At the r2SCAN+rVV10 level, a neutral Y-on-In antisite in In2RhY6 (No. 189) (pure-element reservoirs, 27-atom supercell) (remark: doubtful: it includes the strain energy of another functional's geometry) shows a formation energy E_f of 1.6 eV.

According to HSE06 hybrid DFT, a neutral La monovacancy in ZnNi2La2 (No. 71) (pure-element reservoirs, 30-atom supercell) (remark: doubtful: it includes the strain energy of another functional's geometry) has a formation energy E_f of 2.0 eV.

At the AM05 level, a neutral Sc monovacancy (6-fold site) in Sc5CSe4 (No. 87) (pure-element reservoirs, 30-atom supercell) (remark: doubtful: it includes the strain energy of another functional's geometry) shows a formation energy E_f of 2.3 eV.

At the SOGGA level, a neutral S-on-Si antisite in a sheet of silicon monosulfide (48-atom simulation cell, Si-rich chemical potentials) (remark: doubtful: it includes the strain energy of another functional's geometry) shows a formation energy E_f of 3.3 eV.

At the r2SCAN meta-GGA level, a neutral Fe monovacancy (site 6 of 6) in Ni4PtCoFe6 (No. 8) (pure-element reservoirs, 36-atom supercell) shows a formation energy E_f of 1.7 eV.

At the HSE06 hybrid DFT level, a neutral Sb-on-Cd antisite (6-fold site) in InCd2SbO6 (No. 146) (pure-element reservoirs, 30-atom supercell) (remark: doubtful: it includes the strain energy of another functional's geometry) shows a formation energy E_f of 1.9 eV.

According to PET-OMat-S (machine-learned potential), a neutral Ag monovacancy (next to 7 Ag, 2 Au and 3 Pd) in Ag4AuPd (No. 12) (pure-element reservoirs, 36-atom supercell) has a formation energy E_f of 0.9 eV.

According to r2SCAN meta-GGA, a neutral Zn monovacancy (site 2 of 3) in ordered Mg0.4Zn0.6S0.4Te0.6 (No. 8) (pure-element reservoirs, 30-atom supercell) has a formation energy E_f of 2.9 eV.

According to GGA-PBEsol, neutral B at an interstitial site in AlFeCrHf (No. 216) (pure-element reservoirs, 32-atom supercell) has a formation energy E_f of 2.1 eV.

At the WC level, a neutral Si monovacancy in Rh5NbSi (No. 123) (pure-element reservoirs, 28-atom supercell) (remark: doubtful: it includes the strain energy of another functional's geometry) shows a formation energy E_f of 4.7 eV.

At the GGA-PBEsol level, a neutral Cs monovacancy in ordered Cs0.5K0.5InI2 (No. 10) (pure-element reservoirs, 32-atom supercell) shows a formation energy E_f of 2.9 eV.

At the rVV10 level, a neutral Pt-on-Te antisite (site 1 of 2) in Pt5Se6Te4 (P-1) (30-atom cell, from the pure elements) shows a formation energy E_f of 1.1 eV.

According to GGA-PBEsol, a neutral Ba interstitial in BaSrGeO4 (P21/m) (28-atom cell, from the pure elements) has a formation energy E_f of 0.9 eV.

At the MACE-MPA-0 (machine-learned potential) level, a neutral Rh-on-Co antisite (next to 8 Co and 4 Pt) in Pt2Co5Rh (No. 139) (pure-element reservoirs, 32-atom supercell) shows a formation energy E_f of 0.0 eV.

At the r2SCAN+SOC level, a neutral Ba interstitial in BaSrGa4O8 (P-31m) (42-atom cell, from the pure elements) (remark: doubtful: it includes the strain energy of another functional's geometry) shows a formation energy E_f of 3.3 eV.

According to r2SCAN meta-GGA, a neutral Al monovacancy (site 1 of 3) in Al3Ru4Mo (No. 123) (pure-element reservoirs, 32-atom supercell) has a formation energy E_f of 4.3 eV.

At the BLYP level, a neutral Ba monovacancy (14-fold site) in Ag2Ba4O (No. 11) (pure-element reservoirs, 28-atom supercell) (remark: doubtful: it includes the strain energy of another functional's geometry) shows a formation energy E_f of 1.8 eV.

According to r2SCAN+D3(BJ)-ATM, a neutral La monovacancy in AuLaS2 (No. 57) (pure-element reservoirs, 32-atom supercell) has a formation energy E_f of 8.7 eV.

According to PET-OMat-S (machine-learned potential), a neutral Ge monovacancy (site 4 of 4) in Ge3Si4 (No. 119) (28-atom simulation cell, Ge-rich chemical potentials) has a formation energy E_f of 3.2 eV.

According to HSE06 hybrid DFT, a neutral K monovacancy in Ag2KSbSe4 (No. 121) (pure-element reservoirs, 32-atom supercell) (remark: doubtful: it includes the strain energy of another functional's geometry) has a formation energy E_f of 3.5 eV.

According to rev-vdW-DF2, neutral Xe at an interstitial site in Au2NiSb6 (No. 162) (pure-element reservoirs, 27-atom supercell) (remark: doubtful: it includes the strain energy of another functional's geometry) has a formation energy E_f of 3.1 eV.

At the WC level, a neutral Co monovacancy in C15 Co2Zr (No. 227) (24-atom simulation cell, Co-rich chemical potentials) (remark: doubtful: it includes the strain energy of another functional's geometry) shows a formation energy E_f of 2.5 eV.

According to HSE06 hybrid DFT, a neutral W interstitial in Zr3WN6 (Cmc21) (40-atom cell, from the pure elements) (remark: doubtful: it includes the strain energy of another functional's geometry) has a formation energy E_f of 4.3 eV.

At the rVV10 level, a neutral Sn-on-Hg antisite in HgSnSe2 (No. 160) (pure-element reservoirs, 28-atom supercell) shows a formation energy E_f of -1.4 eV.